We ran LAK on Pb₇S₃SeTe₃ in R3m (remark: doubtful: it includes the strain energy of another functional's geometry) and found that its ΔH_f is -0.61 eV/atom.

We ran HSE06 on RaSiCl₆ in R-3 and found that its ΔH_f is -1.65 eV/atom.

We ran SOGGA on Mo2W2S5Te3 in P3m1 (remark: doubtful: it includes the strain energy of another functional's geometry) and found that its ΔH_f is -0.62 eV/atom.

We ran LAK on Rb₂GeBr₂I₂ in I4/mmm and found that its ΔH_f is -1.41 eV/atom.

We ran SCAN on In₃Al₃Sb₄As₂ in P3m1 (remark: doubtful: it includes the strain energy of another functional's geometry) and found that its ΔH_f is -0.25 eV/atom.

When Hf₃TiS₆Se₂ in C2/m is calculated with r²SCAN+rVV10, the ΔH_f is -1.71 eV/atom.

When ordered Sc₀.₆Ga₀.₄N in I-4m2 is calculated with PBEsol, the ΔH_f is -1.24 eV/atom.

When La4PdAg3 in Pmm2 is calculated with r²SCAN+SOC (remark: doubtful: it includes the strain energy of another functional's geometry), the ΔH_f is -0.40 eV/atom.

When Rh₆SnPb in C2/m (ordered, space group C2/m) is calculated with PET-OMAD-S (machine-learned potential), the ΔH_f is -0.12 eV/atom.

We ran SCAN on IrSbTe in P21/c (remark: doubtful: it includes the strain energy of another functional's geometry) and found that its ΔH_f is -0.50 eV/atom.

When Sr2NiTaO6 in Fm-3m (spins ferromagnetic) is calculated with MS-PBEl, the ΔH_f is -2.43 eV/atom.

We ran LDA on SrGaTaSe₅ in C2/c (remark: doubtful: it includes the strain energy of another functional's geometry) and found that its ΔH_f is -0.89 eV/atom.

When AuInGeS4 in I-4 is calculated with WC, the ΔH_f is -0.32 eV/atom.

We ran r²SCAN on Sc₃Zn₂In in P4/mmm and found that its ΔH_f is -0.47 eV/atom.

We ran r²SCAN on Sc₂NiVO₆ in R3 and found that its ΔH_f is -2.91 eV/atom.

When Hf3PbO in Cmcm is calculated with OFR2, the ΔH_f is -1.02 eV/atom.